{"compound": "low-density amorphous InGaZnO4 (4.75 g/cm³)", "system": "Zn atom (bonded to 4 O at 1.90 to 2.10 Å), sample 1, generated by quenching, no defect introduced", "method": "LAK on r2SCAN geometries", "remark": "such values missed their lab check; a learned potential made the glass", "quadrupole coupling C_Q of ⁶⁷Zn [MHz]": 26.9}
{"compound": "amorphous SiO2 with 1.4 free OH per nm²", "system": "etch step (*O)3Si(OH) + HF(g) + HF(g) → (*O)3SiF + HF(g) + H2O(g) (HF replacing OH, with a second HF as the proton's relay), at the Si that starts bonded to O at 1.62, O at 1.64, O at 1.64 and O at 1.66 Å, whose 1.62 Å bond breaks, 1.45 nm² cell", "method": "r2SCAN+rVV10", "remark": "not checked against measurements; one patch of a glass that a learned potential made; one site of one small amorphous model; other bonds change too; the surface is metastable, as it has a lower form", "reaction energy (from the separated reactants to the separated products) [eV]": -0.42, "reaction energy (from the separated reactants to the adsorbed products, before desorption) [eV]": -1.29, "desorption energy of both gaseous products [eV]": 0.87}